Computed values

We ran harmonic transition-state theory on optB88-vdW//rev-vdW-DF2 on the reaction Rh(CH2CHCH2)2* → Rh(CH2CHCH2)(CH2CCH2)* + H* on Si-terminated MnP-type RhSi(011) (axes b < a < c) (remark: the same calculation in rev-vdW-DF2 missed its lab check on barriers; the barrier may be too low, as DFT didn't follow the whole path) and found that its log10 k<sub>fwd</sub> (s⁻¹) at 200 °C is 3.3, its log10 k<sub>fwd</sub> (s⁻¹) at 300 °C is 5.1, its log10 k<sub>fwd</sub> (s⁻¹) at 400 °C is 6.4 and its log10(k<sub>rev</sub>/s⁻¹) at 300 °C, per site at unit coverages is 3.7.
We ran ωB97M-V/SMD//B3LYP-D4 on the aqueous cleavage of the Si-F bond of Si(SiH3)3-F (a cluster model of silicon after a halogen's etch) by water (helped by NH3) (3 further explicit waters, etchant at 1 mol/L, associative path) (remark: this method missed its lab check) and found that its Gibbs free energy barrier at 25 °C (largest rise from the reactants or any preceding minimum) is 33.2 kJ/mol, its decadic logarithm of the Eyring–Polanyi rate per bond in s⁻¹ at 25 °C with etchant at 1 mol dm⁻³ is 7.0 and its Eyring log(k<sub>2</sub>/M⁻¹ s⁻¹) per bond at 25 °C and infinite dilution is 7.0.
When a Ga atom (neighbours O at 1.87, 1.89, 1.91 and 1.94 Å; nearest metal Zn at 3.16 Å; 1.93 Å from the defect) at an O vacancy (charge +1; the missing O was bonded to 2 Ga and 2 Zn; nearest metals Ga at 1.8 Å, Ga at 1.9 Å, Zn at 2.5 Å, Zn at 2.7 Å and Zn at 3.3 Å) in amorphous oxide with a metal composition of In:Ga:Zn = 1:1:4 is calculated with r2SCAN meta-GGA (remark: not checked against measurements; a learned potential made the glass; it may ionize in a larger cell; this method's Ga and In couplings were 30 to 70% too small in two measured radicals; the isotropic part lacks core polarization; this form is never the stable one in HSE06), the A<sub>iso</sub>(⁶⁹Ga) is 166 MHz, the ⁶⁹Ga principal hyperfine coupling (smallest in magnitude) is 159 MHz, the intermediate-magnitude principal component of the gallium-69 hyperfine interaction is 159 MHz and the largest-magnitude principal value of the ⁶⁹Ga hyperfine tensor is 180 MHz.
We ran RPBE at r2SCAN's lattice on a substitutional phosphorus impurity at the silicon site adjacent to a substitutional carbon impurity at the silicon site (PSi–CSi) in beta-Si<sub>3</sub>N<sub>4</sub> (charge 0, C1 symmetry, local vibrational mode: the highest of 4, mainly a stretch of N-P) and found that its harmonic frequency is 1270 cm^-1.
We ran DD-RSH-CAM on the fluorine interstitial (F<sub>i</sub>) in c-BN (remark: a lower state may be missing; this method missed its lab check) and found that its (+1/0) charge transition level above the VBM is 3.25 eV, its (+1/0) charge transition level below the CBM is 3.29 eV, its (0/-1) charge transition level above the VBM is 4.37 eV and its (0/-1) charge transition level below the CBM is 2.17 eV.
When the initial uptake of tetrakis(dimethylamido)zirconium with no inhibitor on bare Cu(111) vs. amorphous Si<sub>3</sub>N<sub>4</sub> (4.3 nm⁻² NH<sub>2</sub>, 4.3 nm⁻² NH) (precursor at 10 Pa) is calculated with transition-state theory on rev-vdW-DF2//r2SCAN+rVV10 (no better than guessing on published processes) (remark: this method missed its lab check on sticking probabilities; first steps on ideal surfaces, not a film's selectivity; one patch of a glass that a learned potential made; the slab has a lower form; this approach missed its lab check on selectivity; uptake on Cu(111) may be too high), the log10 uptake rate on Cu(111) minus log10 uptake rate on Si<sub>3</sub>N<sub>4</sub> at 150 °C is 2.8, the log10 uptake rate on Cu(111) minus log10 uptake rate on Si<sub>3</sub>N<sub>4</sub> at 250 °C is 3.2 and the log10 uptake rate on Cu(111) minus log10 uptake rate on Si<sub>3</sub>N<sub>4</sub> at 350 °C is 3.1.
When the splitting of surface-bound Mo(NH<sub>2</sub>)I<sub>4</sub> into surface-bound Mo(NH<sub>2</sub>)I<sub>3</sub> and one iodine adatom on the (001) face of beta-Mo<sub>2</sub>N terminated by molybdenum and nitrogen is calculated with RPBE//rev-vdW-DF2 (remark: this method puts whole depositions too far uphill; the program warned about an electronic state; close to its periodic image, so may depend on the cell's size), the reaction energy relative to isolated adsorbed species, without coadsorbate interactions is -1.08 eV.
We ran r2SCAN meta-GGA on a substitutional bromine impurity at the nitrogen site (BrN) in wurtzite AlN in P6<sub>3</sub>mc (charge +2) and found that its bromine–aluminum distance for the 3 closest aluminum neighbors is 2.35 angstrom, its harmonic bromine–aluminum stretch constant for the 3 closest aluminum atoms is 6.6 eV/Å², its 4th shortest Br–Al interatomic distance is 2.51 angstrom and its Br–Al stretching force constant for the 4th nearest Al atom is 2.6 eV/Å².